DFT results

cubic KLiMoCl6 (F-43m, No. 216) by GGA-PBE → net spin moment 0.22 Bohr magnetons per atom
monoclinic PtPdNi2 (C2/m, No. 12) by LAK → net spin moment 0.59 Bohr magnetons per atom
PdCo2 (I4/mcm) by GGA-PBEsol (remark: doubtful) → net spin moment 1.34 Bohr magnetons per atom
CrPtS4 (P2/m) by DFT-LDA → net spin moment 0.39 Bohr magnetons per atom
orthorhombic CoCrO4 (Pnma, No. 62) by revTPSS → net spin moment 0.17 Bohr magnetons per atom
orthorhombic CaNi2Ga3 (Cmcm, No. 63) by GGA-PBE → net spin moment 0.00 Bohr magnetons per atom
tetragonal CoRu3Ni2Si3 (I-4m2, No. 119) by AM05 → net spin moment 0.20 Bohr magnetons per atom
hexagonal CuIn2GeO6 (P-6m2, No. 187), under biaxial strain of -2.4% in the (0001) plane by GGA-PBEsol → net spin moment 0.10 Bohr magnetons per atom
hexagonal RhCo (P-6m2, No. 187) by GGA-PBE → net spin moment 1.17 Bohr magnetons per atom
tetragonal NbCo2Al (P4/mmm, No. 123) by GGA-PBEsol → net spin moment 0.37 Bohr magnetons per atom; vs experimental value: NbCo2Al (L2_1, Fm-3m): saturation moment per atom = 0.338 μB
tetragonal TiAuCu2 (P4/mmm, No. 123) by DFT-LDA → net spin moment 0.05 Bohr magnetons per atom
Ca2Mn3Ni9As7 (P-6) by GGA-PBE → net spin moment 0.45 Bohr magnetons per atom
trigonal NiBr2 (P-3m1, No. 164), C2/m before relaxation by DFT-LDA → net spin moment 0.67 Bohr magnetons per atom
Co3Pt (Pm-3m), at 15 GPa by DFT-LDA → net spin moment 1.24 Bohr magnetons per atom
tetragonal Fe2Co2Ni3 (I4mm, No. 107) by DFT-LDA → net spin moment 1.43 Bohr magnetons per atom
cubic Ni7Au (Fm-3m, No. 225), lattice parameters set to CuNi7 values by AM05 → net spin moment 0.49 Bohr magnetons per atom
CuAu-I-type MnPd by SCAN → net spin moment 0.00 Bohr magnetons per atom
tetragonal CoNiCuAl (I-4m2, No. 119) by DFT-LDA → net spin moment 0.16 Bohr magnetons per atom
trigonal Na2VF6 (P-3m1, No. 164) by BLYP → net spin moment 0.11 Bohr magnetons per atom
antiperovskite Mn3ZnC (Pm-3m) by GGA-PBE → net spin moment 1.40 Bohr magnetons per atom; vs experimental value: saturation moment per atom = 0.948 μB (perovskite, ferromagnetic, per Mn atom)
monoclinic Nb4VN5 (C2/m, No. 12) by GGA-PBE (remark: not the ground state) → net spin moment 0.03 Bohr magnetons per atom
tetragonal Mo2FeB2 (P4/mbm, No. 127), [100] axis strained by +2%, remaining dimensions unchanged by GGA-PBEsol → net spin moment 0.36 Bohr magnetons per atom
hexagonal ZrCrCo2 (P6_3mc, No. 186) by GGA-PBE → net spin moment 0.57 Bohr magnetons per atom
orthorhombic RhCo3 (Cmmm, No. 65) by GGA-PBE → net spin moment 1.44 Bohr magnetons per atom